Calculated properties

Task: estimate the r²SCAN+rVV10 result for Mn at the Zn position in Ba2ZnO3 (C2/c) (1 in 4) (remark: doubtful: differences from other cells or methods may come from unequal k-meshes, smearings or other settings).
Answer: max. atomic spin moment ms 3.994 μB

Q: What does GGA-PBEsol give for MnPd4Cu3Ni (Fmm2)?
A: The max. atomic spin moment ms is 3.571 μB and the mixing enthalpy with respect to I4/mmm MnPd4Cu4 and I4/mmm MnPd4Ni4 is 5.796 meV/atom.